DFT results

compound; case; method; closest-contact distance between adsorbate O and surface Ga atoms not bonded to each other [Å]; maximum change in N–N bond length upon adsorption [Å]; largest N-O bond length change upon adsorption [Å]
N2O adsorbed on hydroxylated β-Ga2O3(010), with 5.8 terminal OH and 5.8 bridging OH per nm²; coverage 0.73 per nm², intact; r2SCAN+rVV10; 2.71; -0.003; 0.003